DFT results

Task: estimate the r²SCAN+rVV10 result for the etch step *ZrF4 + HCl(g) → *ZrF4-Cl + H (on 1 O) (HCl splitting its H-Cl bond) on fluorinated monoclinic ZrO2(-111), with 18.0 F per nm² (at a site with one Zr that starts bonded to O at 1.97, O at 1.99, O at 2.24, F at 2.02, F at 2.07, F at 2.16 and F at 2.36 Å, 1.33 nm² cell) (remark: the product is barely a minimum; the surface is metastable, as it has a lower form).
Answer: ZPE correction to the reaction energy (separated reactants → product) 0.16 eV

Task: estimate the r²SCAN+rVV10 result for the etch step (*Si)3SiH + H(g) → (*Si)2SiH2 + *Si• (H• breaking the Si-Si back bond) on Si(111) covered by 1 ML H (one per top Si atom) (1.15 nm² cell).
Answer: zero-point energy correction to the reaction energy, from separated reactants to product 0.19 eV

Q: What does r²SCAN+rVV10 give for the etch step *NbCl + *Cl → NbCl2(g) (the Nb is an adatom, and takes Cl from the terrace) on Nb(110) with 0.8 Cl/nm² on the terrace (1.23 nm² cell) (remark: the open-shell product is less sure)?
A: The ZPVE correction to the reaction energy to the isolated products is -0.05 eV.

Task: estimate the r²SCAN+rVV10 result for the reaction Al-N + HF → Al-F + H-N of one molecule with one Al-N bond in AlN glass (at one 2.09 Å bond picked for a low transition state, with the attacked Al bonded to 4 N, and the leaving N to 4 Al at angles of 107°, 107° and 130° to the bond) (remark: a learned potential made the glass; other bonds change too; the molecule falls apart with no barrier).
Answer: ΔE_ZPE for the reaction (starting from the free gas and the empty glass) 0.13 eV

Q: What does r²SCAN+rVV10 give for the reaction Si3H8(g) → SiH(SiH3)2* + H* (dissociative adsorption; SiH(SiH3)2 goes to the Ge atom and H to the Si atom) at neighbouring atoms of two dimers in one row (bare Si and bare Ge) on clean Si(001)-2×1 (2.36 nm² cell) (remark: a state with two lone dangling bonds may have a lower, spin-polarized form)?
A: The zero-point energy correction to the reaction energy from the separated reactants to the product is 0.04 eV.

Q: What does r²SCAN+rVV10 give for the ligand transfer F* + Zn(C2H5)2 → C2H5* + ZnF(C2H5), which hands C2H5 to a top Ga atom (originally bonded to 3 F and 2 O) on F-terminated β-Ga₂O₃(010) (11.6 F/nm²) (1.37 nm² cell) (remark: the product has a lower form; the surface is metastable, as it has a lower form)?
A: The zero-point vibrational energy correction to the overall reaction energy, separated reactants to separated products is 0.03 eV.

Q: What does r²SCAN+rVV10 give for the etch step *Al + *OH + HF(g) + NH3(g) → *Al-F + H2O(g) + NH3(g) (HF turning OH into H2O, with NH3 as the proton's relay) on OH-terminated α-Al₂O₃(0001) (hydroxylated, 15.3 bridging groups per nm²) (1.37 nm² cell) (remark: a surface atom is also pulled from its site)?
A: The zero-point vibrational energy correction to the overall reaction energy, separated reactants to separated products is -0.01 eV.

Q: What does r²SCAN+rVV10 give for the reaction As (second layer) + Ge (top layer) → As (top layer) + Ge (second layer) (direct exchange between the top two layers; the two bonded atoms swap places directly, with no adatom or vacancy to help) on clean 2×1 Si(001) with all top-layer sites occupied by germanium (2.36 nm² cell)?
A: The ΔE_ZPE of the reaction is 0.01 eV.

Task: estimate the r²SCAN+rVV10 result for the reaction BH3(g) + H* → BH2* + H2(g) (exchange with a surface group; the two bonds swap partners) at a surface Si atom on H-terminated Si₀.₇₅Ge₀.₂₅(001)-(2×1), pseudomorphically strained to Si (−1.0%) (2.36 nm² cell) (remark: one random arrangement of the alloy; other bonds change too).
Answer: zero-point vibrational energy (ZPVE) correction to the reaction energy between separated reactants and separated products -0.09 eV

Q: What does r²SCAN+rVV10 give for the reaction In-O + H2O → In-OH + H-O of one molecule with one In-O bond in In₂O₃ glass (at one 2.02 Å bond picked for a low transition state, with the attacked In bonded to 6 O, and the leaving O to 3 In at angles of 98° and 138° to the bond) (remark: a learned potential made the glass; other bonds change too; the attacked bond doesn't fully break)?
A: The ΔE_ZPE for the reaction (starting from the free gas and the empty glass) is 0.06 eV.